First-principles data

Fe3Sn (Pm-3n) | PET-OMat-S (machine-learned potential) | lowest q = 0 optical phonon frequency ν_opt (minus sign if imaginary): 50.09 cm^-1
BiAs2Te3 (P-3m1), strained +3.6% in shear between [1-100] and [0001] | SCAN+rVV10 | E_strain: 4.590 meV atom⁻¹ | σ_shear: 1.442 GPa
Sr3Mg2P4 (C2/m), ε_biax = -1% in the (100) plane | r²SCAN | E_strain: 2.047 meV atom⁻¹ | mean in-plane stress (negative in compression): -1.292 GPa
HfZr2CrC4 (P1), Cm-ordered | PBEsol+DMFT | largest long-lived d-shell local moment in the paramagnetic state: 1.521 μB | max. d-shell μ_inst: 2.361 μB | m*/m_band: 2.886
Sc6Sb4SeS (C2) | GGA-PBEsol | electronic density of states near the Fermi level (within about 0.4 eV): 0.405 states/eV per atom
CsCuAs (C2/m), -1.5% biaxial strain in (100), no Poisson relaxation | DFT-LDA | electronic density of states near the Fermi level (within about 0.2 eV): 0.696 states/eV per atom
Ag4SiCO6 (Pm) | r²SCAN | cell parameter a: 2.961 Å | cell parameter along the b axis: 10.23 Å | c-axis length: 4.973 Å | density ρ: 6.261 g cm⁻³ | nearest-neighbor distance averaged over all atoms: 1.715 Å | β (conventional cell): 92.50 deg
LuBiC3N6 (R3), +2% biaxial strain in (0001), no Poisson relaxation | r²SCAN | me*: 1.30 m_0
Mn2AgAl3 (P4/mmm), -3% uniaxial strain along [001] | PBEsol+DMFT | largest long-lived d-shell local moment in the paramagnetic state: 1.992 μB | max. d-shell μ_inst: 2.590 μB
Li2AgF3 (P-3m1), under 6 GPa | EV93 | threshold energy for strong absorption (10 per micrometer): 4.267 eV | reflectance at 589 nm: 7.416 % | optical constant n at 589 nm: 1.748 | optical extinction coefficient at a wavelength of 589 nm: 0.000 | optical constant n at 193 nm: 1.600 | optical extinction coefficient at a wavelength of 193 nm: 0.736
W2CoCuAl4 (R-3m) | GGA-PBEsol | V/N: 13.7 Å^3/atom
MoNiAg2Al6 (Amm2), under 9 GPa | r2SCAN+SOC | electronic density of states near the Fermi level (within about 0.2 eV): 0.276 states/eV per atom
B6Bi (R-3m) | GGA-PBEsol (remark: doubtful) | average ε∞: 9.947 | long-wavelength index of refraction (isotropic average): 3.154
Zn2Si2PSb2As (C2) | GGA-PBEsol | orientationally averaged effective hole mass (harmonic average): 0.130 m_0
Cu2Au3Sb (Cmmm) | PET-MAD-S 1.6 (machine-learned potential) | V/N: 16.9 Å^3/atom
Co3PtAl2 (Cm) | HSE | calculated energy band gap: 0.00 eV
HfZrGa2 (P21/c) | vdW-DF2 (remark: doubtful: it includes the strain energy of another functional's geometry) | total energy with respect to the I-4m2-ordered phase: -1.941 meV atom⁻¹
Zr3Ru2Cu (P4/mmm), lattice parameters set to Zr3Fe2Cu values | GGA-PBEsol | calculated energy band gap: 0.00 eV
Ga4AlSb5 (Cm), uniaxial [0001] strain of +1.5% | r²SCAN | E_strain: 1.963 meV atom⁻¹ | tension-positive uniaxial stress: 1.483 GPa
ThCr2Si2-type SmCo2P2, uniaxial [001] strain of +0.8% | GGA-PBEsol | cell parameter a: 3.795 Å | c-axis length: 9.700 Å | density ρ: 7.848 g cm⁻³ | nearest-neighbor distance averaged over all atoms: 2.367 Å | minimum distance from Sm to its nearest neighbors: 2.974 Å | maximum distance from Sm to its first-shell neighbors: 3.079 Å
Ti5Ge (Cmmm) | r²SCAN | ΔHf: -0.28 eV/atom
Ta4Re (I4/m), under 15 GPa | LAK | electronic density of states near the Fermi level (within about 0.2 eV): 0.703 states/eV per atom
Mn2Au3Al (P4mm) | optB88-vdW (remark: doubtful: it includes the strain energy of another functional's geometry) | ΔHf: -0.10 eV/atom
SeO2 (P212121) | HSE06+D3 | calculated lowest direct bandgap: 4.865 eV | orientationally averaged effective hole mass (harmonic average): 4.752 m_0
Ti3MoC3N (R3m), -2.25% biaxial strain in (10-10), no Poisson relaxation | HSE | electronic density of states near the Fermi level (within about 0.2 eV): 0.275 states/eV per atom
Bi2CuAgO4 (P-6m2) | DFT-LDA | V/N: 17.5 Å^3/atom
AgAlGeSe4 (I-4) | DFT-LDA (remark: doubtful) | me*: 0.46 m_0
C8H6N2O2Te4 (P-1) | GGA-PBEsol (remark: doubtful: it includes the strain energy of another functional's geometry) | ΔHf: 0.03 eV/atom
Nb2MnRu3 (P4/mmm) | r²SCAN (remark: not the ground state) | calculated energy band gap: 0.00 eV
Ca2AuO2Cl (R-3m), ε_biax = -1% in the (0001) plane | MS0 | V/N: 19.0 Å^3/atom
LaNiAs (P63/mmc) | GGA-PBEsol | calculated energy band gap: 0.00 eV
Sr4In2Zn6Sn3Ge5 (Fmm2) | r2SCAN+rVV10 | V/N: 22.8 Å^3/atom